First-principles data

tetragonal La₅Sb₂Te₂ (001) surface [I4/mmm, tetragonal], slab: large | RPBE | H adsorption energy (RPBE): 0.18 eV | CO adsorption energy using the revised PBE functional of Hammer, Hansen and Nørskov: -0.45 eV | RPBE-calculated ΔE_ads(H) − ΔE_ads(CO): 0.62 eV